Relaxed structures from a DFT study of these cases:
- N on Si's site with added H near the interface of SiO2 on Si(001) (model 2)
- N on Si's site near the interface of SiO2 on Si(001) (model 2)

They can include metastable forms and reference structures, such as a clean host or a free molecule. Learned potentials proposed many of the starting structures, and made any amorphous part.

A periodic cell (H6NO84Si166, net moment 1 μB), relaxed in r2SCAN:
257
Lattice="12.1738 0 0 0 12.1738 0 0.0833 -0.0539 29.9199" pbc="T T T"
H 12.088 8.177 0.072
Si 9.039 6.939 0.222
Si 7.005 10.737 0.564
Si 4.084 5.238 0.68
O 7.821 7.92 0.681
Si 0.905 0.402 0.839
O 8.569 5.559 0.927
H 3.495 1.217 1.126
Si 10.032 2.998 1.105
O 3.837 6.787 1.079
Si 11.134 7.749 1.11
Si 4.883 1.734 1.242
Si 12.17 4.091 1.233
O 2.012 11.416 1.177
Si 10.875 11.635 1.286
O 2.956 9.092 1.906
Si 7.29 8.83 1.959
Si 8.699 4.582 2.238
Si 6.107 0.024 2.252
Si 1.102 2.328 2.314
Si 4.706 3.74 2.382
Si 3.511 7.641 2.433
Si 9.869 1.143 2.502
Si 12.027 6.061 2.478
Si 10.967 9.646 2.493
Si 2.479 10.552 2.486
Si 6.704 4.261 3.548
Si 5.555 7.994 3.526
Si 9.004 9.175 3.641
Si 7.876 0.66 3.679
Si 2.927 2.993 3.698
Si 1.768 6.665 3.723
Si 4.313 11.466 3.673
Si 10.236 5.453 3.823
Si 11.608 1.797 3.881
Si 0.611 10.21 3.863
Si 6.099 6.118 4.903
Si 3.642 1.157 5.01
Si 7.233 2.484 5.04
Si 8.456 10.979 5.036
Si 10.92 3.641 5.148
Si 2.358 4.825 5.069
Si 9.615 7.335 5.065
Si 4.89 9.664 5.079
Si 1.198 8.412 5.2
Si 0.018 12.104 5.15
Si 4.266 5.476 6.319
Si 1.868 0.55 6.448
Si 5.396 1.867 6.437
Si 9.072 3.023 6.433
Si 7.821 6.7 6.411
Si 6.667 10.36 6.429
Si 10.309 11.514 6.415
Si 0.562 4.243 6.473
Si 11.485 7.861 6.457
Si 3.056 9.015 6.503
Si 6.058 0.024 7.757
Si 9.703 1.171 7.756
Si 1.209 2.398 7.784
Si 4.752 3.725 7.829
Si 8.451 4.864 7.761
Si 12.117 6.044 7.831
Si 7.252 8.529 7.78
Si 10.929 9.704 7.795
Si 2.467 10.903 7.8
Si 3.62 7.15 7.865
Si 7.896 0.584 9.116
Si 11.557 1.719 9.101
Si 6.649 4.269 9.14
Si 10.28 5.429 9.14
Si 9.095 9.105 9.133
Si 0.645 10.219 9.13
Si 4.242 11.665 9.141
Si 5.436 7.938 9.152
Si 2.815 3.307 9.252
Si 1.805 6.332 9.267
N 1.985 4.708 10.114
Si 10.963 3.573 10.429
Si 3.608 1.359 10.502
Si 7.292 2.407 10.462
Si 6.145 6.143 10.488
Si 9.755 7.306 10.486
Si 1.285 8.368 10.513
Si 4.855 9.816 10.493
Si 8.53 10.947 10.488
Si 0.047 12.071 10.501
Si 0.794 4.3 11.449
Si 9.14 2.967 11.8
Si 11.573 7.94 11.846
Si 6.703 10.381 11.84
Si 1.871 0.559 11.869
Si 5.488 1.816 11.86
Si 4.433 5.54 11.912
Si 7.955 6.746 11.866
Si 3.061 9.171 11.863
Si 10.378 11.5 11.861
Si 1.322 2.531 12.999
Si 0.082 6.031 12.981
Si 8.547 4.829 13.085
Si 9.747 1.15 13.189
Si 4.965 3.67 13.19
Si 3.748 7.365 13.167
Si 7.383 8.62 13.218
Si 11.011 9.727 13.31
Si 2.457 10.941 13.335
Si 6.055 12.146 13.253
Si 1.842 6.741 14.343
Si 11.661 1.874 14.359
Si 10.384 5.423 14.372
Si 3.111 3.057 14.457
Si 6.802 4.267 14.537
Si 5.573 7.984 14.535
Si 7.906 0.532 14.583
Si 9.175 9.179 14.694
Si 0.63 10.362 14.746
Si 4.294 11.506 14.739
Si 11.017 3.623 15.744
Si 2.584 4.991 15.666
Si 6.418 6.207 15.804
Si 9.484 7.109 15.812
Si 12.204 0.201 15.941
Si 3.69 1.302 15.926
Si 7.444 2.443 15.858
Si 1.19 8.352 15.94
Si 4.895 9.592 16.129
Si 8.529 11.002 16.146
O 7.961 6.625 16.384
Si 0.656 4.492 16.927
Si 4.269 6.04 17.009
Si 11.533 7.288 17.106
Si 10.163 0.303 17.204
Si 5.588 1.993 17.178
Si 9.4 2.628 17.167
Si 1.827 0.928 17.317
Si 3.24 8.223 17.274
Si 6.787 9.979 17.546
O 12.175 5.86 17.587
O 5.34 3.343 18.053
O 6.002 0.851 18.249
H 2.181 11.953 18.191
Si 1.488 3.008 18.494
O 11.361 8.083 18.505
O 9.187 3.408 18.624
Si 4.295 4.409 18.679
O 2.999 8.509 18.881
O 2.918 3.612 19.023
Si 6.038 11.615 19.023
O 9.943 10.176 19.139
O 8.864 7.86 19.413
Si 7.31 8.406 19.35
Si 10.532 11.668 19.364
O 6.284 7.136 19.495
Si 10.274 8.656 19.529
O 4.554 11.35 19.63
O 0.497 2.94 19.778
O 12.095 11.683 19.843
O 4.911 4.938 20.078
Si 8.932 3.234 20.221
O 7.077 11.723 20.268
O 7.916 2.002 20.452
Si 2.946 8.315 20.491
O 9.674 0.094 20.604
Si 5.404 6.367 20.642
H 7.094 9.219 20.569
O 2.351 0.028 20.804
O 10.333 2.899 20.948
O 1.454 7.884 20.943
Si 8.153 0.499 20.998
O 8.264 4.513 20.967
O 4.089 7.262 20.98
O 11.001 8.675 20.962
Si 3.668 11.258 20.975
Si 11.918 2.761 21.188
O 3.236 9.726 21.205
Si 0.772 12.106 21.169
Si 12.207 7.906 21.722
O 0.186 1.316 21.758
O 11.706 6.376 21.817
O 6.328 6 21.931
O 4.56 11.694 22.242
O 0.146 3.856 22.288
Si 7.356 4.788 22.298
O 0.654 10.982 22.298
H 7.998 0.399 22.451
O 6.599 3.412 22.736
Si 12.013 5.284 22.955
O 0.127 8.631 23.179
O 8.257 5.214 23.582
Si 12.224 10.207 23.563
O 4.971 1.571 23.736
O 1.152 5.788 23.729
Si 4.599 0.006 23.777
O 10.709 10.74 23.795
O 10.82 5.282 24.029
Si 6.119 2.639 24.081
O 3.143 11.922 24.438
Si 9.426 4.781 24.624
O 5.708 11.401 24.643
O 7.332 1.845 24.821
O 9.549 3.168 24.752
O 8.201 10.634 24.779
O 0.962 10.497 24.877
O 3.233 5.205 25.026
O 5.604 6.347 24.963
O 6.312 8.877 24.966
Si 9.723 11.087 25.032
O 5.492 3.737 25.075
O 9.663 0.529 25.242
Si 1.649 5.394 25.2
Si 6.722 10.388 25.362
Si 8.828 1.905 25.452
Si 4.743 5.087 25.504
Si 2.382 10.981 25.502
O 0.971 3.966 25.613
Si 6.035 7.596 25.893
O 3.304 9.707 25.888
O 9.19 5.456 26.081
O 1.275 6.607 26.213
O 10.298 10.169 26.23
O 2.904 2.448 26.582
O 7.365 7.24 26.74
O 0.44 1.548 26.833
Si 1.366 2.903 26.78
O 4.838 7.898 26.937
O 2.138 11.748 26.901
O 8.742 2.212 27.035
O 6.667 10.533 26.995
O 4.73 5.143 27.122
H 3.612 2.651 27.203
Si 8.267 6.018 27.287
Si 3.717 8.992 27.292
O 12.004 8.493 27.505
Si 1.08 7.424 27.6
Si 11.113 9.864 27.581
Si 0.888 0.222 27.688
O 7.298 4.804 27.781
O 2.411 8.295 27.939
O 11.99 11.2 27.864
O 5.421 2.908 28.109
O 1.119 3.691 28.154
Si 5.763 4.5 28.17
O 5.492 0.284 28.28
O 4.406 10.046 28.326
Si 5.822 10.858 28.371
O 9.265 0.137 28.511
O 9.139 6.589 28.533
Si 8.856 1.705 28.55
O 0.904 6.277 28.749
O 9.987 9.775 28.771
Si 5.848 1.66 29.067
O 1.251 0.728 29.188
O 7.442 1.804 29.324
Si 1.288 4.782 29.312
O 9.861 2.634 29.411
O 5.47 5.124 29.625
Si 9.373 11.078 29.599
O 2.86 4.711 29.762

A periodic cell (H6NO84Si166, charge +1), relaxed in r2SCAN:
257
Lattice="12.1738 0 0 0 12.1738 0 0.0833 -0.0539 29.9199" pbc="T T T"
H 12.097 8.164 0.066
Si 9.038 6.931 0.215
Si 7.003 10.733 0.551
Si 4.097 5.228 0.678
O 7.82 7.915 0.67
Si 0.918 0.393 0.839
O 8.568 5.561 0.943
H 3.506 1.206 1.145
Si 10.047 2.995 1.097
O 3.855 6.777 1.082
Si 11.136 7.74 1.097
Si 4.897 1.719 1.246
Si 0.011 4.083 1.222
O 2.021 11.409 1.19
Si 10.888 11.634 1.293
Si 7.282 8.825 1.941
O 2.969 9.08 1.908
Si 8.706 4.567 2.234
Si 6.118 0.007 2.257
Si 1.119 2.325 2.311
Si 4.723 3.729 2.382
Si 3.525 7.63 2.43
Si 9.886 1.149 2.511
Si 12.036 6.053 2.465
Si 10.981 9.633 2.485
Si 2.493 10.539 2.489
Si 5.563 7.981 3.532
Si 6.717 4.247 3.556
Si 8.999 9.179 3.612
Si 7.892 0.655 3.676
Si 2.947 2.971 3.699
Si 1.775 6.65 3.713
Si 4.325 11.441 3.687
Si 10.25 5.446 3.813
Si 11.64 1.788 3.888
Si 0.623 10.18 3.863
Si 6.1 6.103 4.907
Si 3.658 1.135 5.016
Si 7.241 2.47 5.046
Si 9.578 7.326 5.019
Si 8.467 10.971 5.024
Si 2.4 4.821 5.053
Si 4.885 9.627 5.101
Si 0.026 12.075 5.141
Si 10.916 3.646 5.154
Si 1.222 8.381 5.205
Si 1.88 0.486 6.433
Si 5.408 1.847 6.449
Si 9.083 3.005 6.447
Si 4.285 5.449 6.352
Si 7.824 6.698 6.411
Si 11.46 7.877 6.41
Si 6.678 10.359 6.41
Si 10.319 11.489 6.411
Si 0.645 4.19 6.477
Si 3.064 8.943 6.559
Si 11.823 5.921 7.609
Si 6.064 0.002 7.759
Si 9.699 1.138 7.754
Si 1.193 2.306 7.77
Si 4.745 3.688 7.849
Si 8.431 4.851 7.75
Si 7.292 8.551 7.757
Si 10.95 9.69 7.81
Si 2.48 10.854 7.808
Si 3.666 7.076 7.953
Si 7.892 0.571 9.119
Si 11.547 1.652 9.106
Si 5.51 7.966 9.141
Si 9.114 9.107 9.133
Si 0.687 10.133 9.149
Si 4.252 11.623 9.138
Si 2.782 3.182 9.245
Si 6.639 4.277 9.169
Si 10.254 5.396 9.203
Si 2.603 6.156 10.011
N 1.889 4.508 10.104
Si 10.92 3.498 10.435
Si 3.597 1.284 10.5
Si 7.271 2.395 10.461
Si 6.233 6.201 10.49
Si 9.787 7.329 10.5
Si 4.871 9.804 10.505
Si 8.534 10.943 10.495
Si 0.053 12.003 10.51
Si 1.355 8.275 10.56
Si 0.728 4.202 11.463
Si 4.326 5.763 11.714
Si 5.447 1.841 11.843
Si 9.103 2.942 11.814
Si 1.851 0.538 11.881
Si 8.006 6.769 11.889
Si 11.61 7.915 11.863
Si 3.077 9.219 11.906
Si 6.704 10.399 11.852
Si 10.377 11.477 11.874
Si 1.278 2.489 13.024
Si 4.843 3.781 13.031
Si 0.089 5.992 12.978
Si 8.547 4.83 13.083
Si 9.731 1.129 13.199
Si 3.784 7.438 13.215
Si 7.399 8.645 13.233
Si 6.033 0.001 13.251
Si 11.018 9.709 13.323
Si 2.445 10.966 13.37
Si 1.855 6.74 14.329
Si 11.63 1.848 14.385
Si 3.094 3.083 14.416
Si 6.715 4.306 14.439
Si 10.387 5.409 14.376
Si 7.883 0.534 14.584
Si 5.599 8.023 14.57
Si 9.181 9.182 14.715
Si 0.619 10.359 14.769
Si 4.292 11.529 14.753
Si 2.576 4.994 15.662
Si 7.395 2.483 15.792
Si 11.009 3.618 15.753
Si 6.41 6.208 15.79
Si 9.481 7.095 15.813
Si 3.684 1.339 15.905
Si 1.186 8.339 15.934
Si 12.174 0.192 15.971
Si 4.894 9.616 16.148
Si 8.51 11.01 16.157
O 7.963 6.583 16.368
Si 0.652 4.49 16.931
Si 4.269 6.035 17.001
Si 9.348 2.658 17.142
Si 11.528 7.282 17.108
Si 10.12 0.326 17.219
Si 5.583 2.015 17.163
Si 1.822 0.942 17.302
Si 3.24 8.22 17.268
O 12.169 5.856 17.594
Si 6.781 9.986 17.564
O 5.358 3.351 18.063
O 6.025 0.854 18.2
H 2.216 11.968 18.161
Si 1.494 3.01 18.495
O 11.357 8.098 18.492
O 9.125 3.434 18.595
Si 4.303 4.414 18.682
O 2.996 8.501 18.87
O 2.929 3.611 19.009
Si 6.028 11.639 19.017
O 9.935 10.187 19.13
O 8.866 7.868 19.409
Si 7.313 8.411 19.363
Si 10.506 11.682 19.378
O 6.285 7.144 19.501
Si 10.274 8.668 19.524
O 4.534 11.405 19.61
O 0.512 2.942 19.78
O 12.074 11.702 19.838
O 4.903 4.954 20.08
Si 8.909 3.25 20.2
O 7.053 11.744 20.271
O 7.904 2.013 20.44
Si 2.945 8.327 20.485
O 9.65 0.089 20.626
H 7.104 9.228 20.58
Si 5.401 6.38 20.65
O 2.33 0.05 20.792
O 10.326 2.911 20.891
O 1.455 7.894 20.938
Si 8.13 0.516 21.006
O 8.252 4.523 20.964
O 4.091 7.283 20.983
O 11.007 8.689 20.953
Si 3.652 11.287 20.959
Si 11.903 2.77 21.175
O 3.232 9.751 21.173
Si 0.753 12.12 21.166
Si 12.209 7.917 21.717
O 0.156 1.325 21.755
O 11.703 6.388 21.812
O 6.321 6.007 21.938
O 4.545 11.712 22.228
O 0.117 3.864 22.278
Si 7.349 4.794 22.3
O 0.647 10.994 22.294
H 7.965 0.428 22.459
O 6.595 3.417 22.738
Si 12.005 5.294 22.949
O 0.131 8.639 23.174
O 8.255 5.217 23.581
Si 12.225 10.214 23.56
O 4.972 1.573 23.738
O 1.152 5.781 23.721
Si 4.597 0.009 23.767
O 10.709 10.739 23.799
O 10.818 5.295 24.028
Si 6.119 2.64 24.082
O 3.145 11.925 24.436
Si 9.427 4.783 24.619
O 5.708 11.393 24.622
O 9.553 3.17 24.747
O 7.333 1.848 24.822
O 8.203 10.633 24.779
O 0.963 10.501 24.875
O 3.231 5.203 25.028
O 5.604 6.343 24.966
O 6.316 8.871 24.964
Si 9.723 11.089 25.033
O 5.492 3.735 25.084
O 9.664 0.53 25.243
Si 1.646 5.388 25.193
Si 6.721 10.386 25.35
Si 8.831 1.907 25.446
Si 4.741 5.084 25.506
Si 2.385 10.98 25.497
O 0.968 3.96 25.61
Si 6.038 7.593 25.892
O 3.308 9.706 25.883
O 9.192 5.452 26.08
O 1.268 6.599 26.208
O 10.296 10.176 26.24
O 2.906 2.437 26.566
O 7.364 7.236 26.745
O 0.443 1.543 26.84
Si 1.371 2.896 26.77
O 4.841 7.896 26.937
O 2.143 11.742 26.902
O 8.748 2.21 27.034
O 6.661 10.536 26.985
O 4.728 5.14 27.126
H 3.617 2.638 27.183
Si 8.266 6.011 27.281
Si 3.717 8.989 27.284
O 12.003 8.488 27.509
Si 1.081 7.42 27.592
Si 11.118 9.863 27.583
Si 0.895 0.216 27.688
O 7.301 4.796 27.778
O 2.411 8.291 27.932
O 11.997 11.195 27.877
O 5.42 2.903 28.113
O 1.137 3.684 28.15
Si 5.765 4.495 28.165
O 5.487 0.282 28.282
O 4.403 10.042 28.325
Si 5.815 10.856 28.356
O 9.273 0.134 28.518
Si 8.86 1.702 28.544
O 9.141 6.573 28.533
O 0.914 6.274 28.749
O 9.998 9.772 28.783
Si 5.853 1.655 29.063
O 1.263 0.721 29.192
O 7.447 1.797 29.323
Si 1.302 4.779 29.299
O 9.865 2.627 29.413
O 5.482 5.112 29.627
Si 9.377 11.075 29.601
O 2.867 4.702 29.774

A periodic cell (H6NO84Si166, charge -1), relaxed in r2SCAN:
257
Lattice="12.1738 0 0 0 12.1738 0 0.0833 -0.0539 29.9199" pbc="T T T"
H 12.113 8.143 0.063
Si 9.072 6.904 0.234
Si 7.043 10.704 0.57
Si 4.118 5.21 0.692
O 7.854 7.876 0.711
Si 0.95 0.374 0.844
O 8.628 5.514 0.932
H 3.535 1.195 1.135
Si 10.073 2.976 1.116
O 3.877 6.759 1.085
Si 11.168 7.713 1.109
Si 0.036 4.065 1.24
O 2.059 11.385 1.163
Si 4.922 1.715 1.256
Si 10.929 11.601 1.277
O 2.991 9.054 1.895
Si 7.334 8.796 1.99
Si 6.149 -0.005 2.249
Si 1.144 2.304 2.323
Si 8.746 4.558 2.265
Si 4.746 3.721 2.396
Si 3.548 7.611 2.443
Si 9.941 1.11 2.492
Si 12.069 6.034 2.486
Si 11.005 9.609 2.482
Si 2.519 10.516 2.475
Si 5.589 7.96 3.547
Si 7.952 0.618 3.643
Si 6.747 4.243 3.562
Si 2.966 2.97 3.71
Si 1.808 6.632 3.735
Si 9.066 9.138 3.671
Si 4.349 11.429 3.657
Si 0.643 10.171 3.848
Si 11.656 1.782 3.902
Si 10.293 5.425 3.852
Si 6.125 6.088 4.939
Si 3.689 1.115 4.988
Si 7.33 2.433 4.991
Si 8.506 10.959 5.039
Si 2.402 4.802 5.094
Si 9.691 7.301 5.116
Si 4.92 9.642 5.085
Si 0.059 12.06 5.134
Si 10.995 3.631 5.198
Si 1.231 8.383 5.201
Si 5.509 1.789 6.339
Si 1.901 0.512 6.418
Si 9.117 3.009 6.441
Si 4.298 5.419 6.372
Si 7.867 6.672 6.426
Si 6.712 10.327 6.421
Si 10.35 11.513 6.424
Si 0.644 4.216 6.546
Si 11.573 7.82 6.535
Si 3.08 8.98 6.502
Si 6.109 -0.015 7.743
Si 4.857 3.558 7.728
Si 9.771 1.183 7.783
Si 1.342 2.343 7.791
Si 8.487 4.845 7.789
Si 7.282 8.503 7.781
Si 10.952 9.702 7.806
Si 2.492 10.876 7.785
Si 3.628 7.135 7.894
Si 0.066 6.011 7.964
Si 7.934 0.587 9.111
Si 11.637 1.8 9.11
Si 6.647 4.225 9.116
Si 5.461 7.89 9.138
Si 9.103 9.113 9.134
Si 0.625 10.336 9.129
Si 4.307 11.533 9.119
Si 3.075 3.073 9.161
Si 10.308 5.455 9.162
Si 1.873 6.549 9.485
Si 3.699 1.203 10.41
Si 0.042 -0.017 10.515
Si 7.34 2.412 10.462
Si 11.114 3.673 10.458
Si 5.917 6.033 10.467
Si 9.663 7.301 10.501
Si 1.192 8.55 10.541
Si 4.859 9.729 10.491
Si 8.527 10.951 10.49
N 2.227 5.471 10.906
Si 0.869 4.524 11.662
Si 3.884 5.534 11.677
Si 1.903 0.625 11.84
Si 5.482 1.818 11.822
Si 9.211 3.019 11.779
Si 7.789 6.71 11.826
Si 6.681 10.384 11.83
Si 11.485 7.978 11.867
Si 3.011 9.236 11.881
Si 10.365 11.537 11.861
Si 1.314 2.582 13.004
Si 4.778 3.724 13.028
Si 8.482 4.847 13.06
Si 12.115 6.124 13.12
Si 3.637 7.374 13.132
Si 6.028 -0.009 13.236
Si 9.723 1.185 13.181
Si 7.325 8.612 13.199
Si 10.953 9.764 13.326
Si 2.424 11.011 13.34
Si 11.636 1.903 14.341
Si 6.656 4.31 14.416
Si 10.25 5.47 14.429
Si 1.763 6.811 14.396
Si 3.078 3.068 14.472
Si 5.488 7.986 14.483
Si 7.867 0.56 14.565
Si 9.109 9.19 14.692
Si 0.589 10.399 14.75
Si 4.268 11.54 14.736
Si 10.957 3.644 15.727
Si 2.527 5.018 15.655
Si 7.347 2.497 15.783
Si 6.328 6.223 15.766
Si 12.154 0.237 15.935
Si 3.66 1.321 15.94
Si 9.381 7.137 15.852
Si 1.129 8.412 15.999
Si 4.842 9.598 16.094
Si 8.474 11.022 16.13
O 7.845 6.653 16.399
Si 0.599 4.506 16.908
Si 4.207 6.059 16.999
Si 9.315 2.656 17.12
Si 11.461 7.308 17.131
Si 10.1 0.332 17.186
Si 5.552 2.024 17.172
Si 1.784 0.945 17.308
Si 3.199 8.253 17.279
Si 6.732 9.986 17.521
O 12.121 5.874 17.569
O 5.312 3.361 18.074
O 6.018 0.88 18.225
H 2.129 11.978 18.195
Si 1.448 3.027 18.471
O 9.11 3.418 18.595
O 11.301 8.031 18.573
Si 4.254 4.433 18.671
O 3.014 8.546 18.895
O 2.875 3.636 19.005
Si 6.01 11.638 18.991
O 9.953 10.195 19.116
Si 10.509 11.698 19.345
Si 7.241 8.438 19.356
O 6.247 7.14 19.5
O 8.8 7.924 19.483
Si 10.232 8.681 19.564
O 4.523 11.411 19.614
O 0.471 2.952 19.768
O 12.072 11.719 19.835
O 4.848 4.962 20.083
Si 8.888 3.242 20.194
O 7.058 11.725 20.235
O 7.883 2.008 20.453
Si 2.938 8.353 20.499
O 9.649 0.1 20.599
Si 5.367 6.38 20.649
H 6.965 9.251 20.563
O 2.329 0.066 20.809
O 10.299 2.916 20.91
O 1.436 7.933 20.936
Si 8.123 0.5 20.98
O 8.229 4.521 20.952
O 4.068 7.294 21.01
O 10.97 8.717 20.997
Si 3.652 11.301 20.965
Si 0.747 -0.038 21.163
Si 11.881 2.779 21.168
O 3.23 9.768 21.208
Si 12.194 7.942 21.723
O 0.148 1.339 21.756
O 11.704 6.408 21.817
O 6.296 5.996 21.934
O 4.559 11.731 22.225
O 0.103 3.878 22.268
Si 7.336 4.792 22.292
O 0.643 11.008 22.291
H 7.957 0.388 22.433
O 6.597 3.411 22.744
Si 12.002 5.305 22.947
O 0.137 8.652 23.185
O 8.251 5.22 23.569
Si 12.229 10.229 23.561
O 1.151 5.779 23.723
Si 4.611 0.006 23.77
O 4.982 1.571 23.756
O 10.714 10.755 23.793
O 10.811 5.306 24.023
Si 6.128 2.64 24.093
O 3.158 11.917 24.432
Si 9.42 4.79 24.614
O 5.72 11.383 24.619
O 9.553 3.176 24.74
O 7.343 1.849 24.834
O 8.213 10.633 24.781
O 0.971 10.517 24.873
O 3.239 5.205 25.017
O 5.612 6.338 24.973
O 6.33 8.865 24.962
Si 9.733 11.092 25.035
O 5.5 3.737 25.086
O 9.672 0.534 25.241
Si 1.653 5.387 25.194
Si 6.732 10.379 25.357
Si 8.843 1.913 25.455
Si 4.745 5.082 25.513
Si 2.396 10.982 25.5
O 0.977 3.958 25.609
Si 6.046 7.59 25.897
O 3.311 9.703 25.885
O 9.186 5.459 26.072
O 1.283 6.601 26.206
O 10.319 10.171 26.225
O 2.928 2.467 26.545
O 0.464 1.541 26.837
Si 1.387 2.898 26.775
O 7.37 7.237 26.752
O 4.844 7.894 26.932
O 2.167 11.752 26.899
O 8.78 2.216 27.038
O 6.673 10.523 26.987
O 4.726 5.132 27.129
H 3.624 2.594 27.198
Si 8.268 6.007 27.291
Si 3.727 8.991 27.291
O 12.017 8.48 27.497
Si 1.094 7.411 27.6
Si 11.133 9.857 27.577
Si 0.913 0.215 27.692
O 7.298 4.787 27.758
O 2.421 8.291 27.933
O 12.02 11.188 27.855
O 5.427 2.886 28.105
O 1.153 3.682 28.151
Si 5.766 4.479 28.167
O 5.523 0.268 28.29
O 4.421 10.04 28.323
Si 5.847 10.84 28.379
O 9.288 0.135 28.517
O 9.143 6.563 28.538
Si 8.885 1.705 28.556
O 0.935 6.258 28.743
O 10.005 9.769 28.76
Si 5.87 1.648 29.076
O 1.286 0.715 29.189
O 7.465 1.812 29.313
Si 1.32 4.765 29.319
O 9.886 2.633 29.417
O 5.498 5.099 29.624
Si 9.402 11.07 29.604
O 2.893 4.694 29.764
